Simulation summary

| crystal | symmetry | system | theory | result |
|---|---|---|---|---|
| Li₂BiSbO₆ | P4/m, #83 | under an applied pressure of 3 GPa | DFT (PBE) | ΔV/V -2.440 % |
| Hg₂STe | P3m1, #156 | - | r2SCAN meta-GGA | compression modulus 46 GPa |